Computed values

RPA@PBEsol predicts that TaNbCrRu [No. 99] (remark: doubtful: it includes the strain energy of another functional's geometry) has an E_form of -0.26 eV/atom. MACE-MPA-0 (machine-learned potential) predicts that SnPbGe10 [Cm] has a volume per atom of 25.7 Å^3/atom. HSE predicts that GeSi6C [No. 160] (under an applied pressure of 5 GPa) has a theoretical energy gap of 0.00 eV. GGA-PBEsol gives HfSnO4 [No. 65] (biaxial ε∥ = -0.5%, (001) plane) a volume per atom of 12.2 Å^3/atom. GGA-PBEsol predicts that As2SO6 [C2/c] has a shear modulus (VRH average) of 7.47 GPa, a Young's modulus (Voigt–Reuss–Hill average) of 19.49 GPa, a Voigt-Reuss-Hill Poisson ratio ν_VRH of 0.305, a longitudinal wave velocity of the polycrystalline aggregate of 2.645 km/s and a transverse sound velocity vt of the polycrystalline aggregate of 1.401 km/s. MS-PBEl gives TaNi2Si2 [I4/mmm] an E_form of -0.46 eV/atom. WC predicts that Ga [Cmcm] (at 12 GPa) has a mean density of states in a window of roughly ±0.2 eV centred on EF of 0.322 states/eV per atom. r2SCAN+rVV10 predicts that Ca2Mn2Rh2AsP3 [No. 5] has a mean density of states in a window of roughly ±0.4 eV centred on EF of 0.459 states/eV per atom and a ΔE_mix vs. I-4m2 CaMnRhP2 and I-4m2 CaMnRhAs2 of 1.652 meV/atom. SevenNet-l3i5 (machine-learned potential) gives Cs2AuI [No. 123] a second-order elastic constant C44 of 3.35 GPa, a Voigt-Reuss-Hill Poisson ratio ν_VRH of 0.336, a longitudinal wave velocity of the polycrystalline aggregate of 1.868 km/s, a transverse sound velocity vt of the polycrystalline aggregate of 0.928 km/s and a Debye temperature (elastic) of 86.37 K. r²SCAN gives NbMo2 [Cmcm] (at 4 GPa) a mean density of states in a window of roughly ±0.2 eV centred on EF of 0.478 states/eV per atom. GGA-PBEsol gives CdSiGeO5 [No. 15] a static dielectric constant of 12.2. r²SCAN gives Ti2Ag3 [C2/m] (remark: without LO-TO splitting) a highest phonon wavenumber at q = 0 (without LO–TO splitting) of 225 1/cm. HSE03 gives V2Fe [No. 70] a volume per atom of 12.0 Å^3/atom. HSE predicts that YCo3B2 [No. 191] (under an applied pressure of 5 GPa) has a lowest optical-branch frequency at the BZ center (negative for an imaginary mode) of 176.9 1/cm. HSE predicts that Mo3TaSe6Te2 [No. 10] has a theoretical energy gap of 0.00 eV. HSE predicts that TiGaTa2C4 [No. 10] has an E_form of -0.29 eV/atom.